First-principles data

partially I-substituted Si(111):H (one H per top Si atom, 0.9 H nm⁻² exchanged for I), 1.15 nm² slab cell / r²SCAN+rVV10 (remark: from a provisional projection) / ICOHP(I-Si), mean for added I bonded to 1 Si: -5.14 eV / mean BO(I–Si) by ICOBI, added I bonded to 1 Si: 0.91